Computed values

PBEsol+DMFT predicts that V8Ga2C3N3 in P-3m1 has a maximum dynamically screened moment of a d shell in the paramagnetic state of 0.395 Bohr magnetons and a largest instantaneous d-shell magnetic moment of 1.832 Bohr magnetons.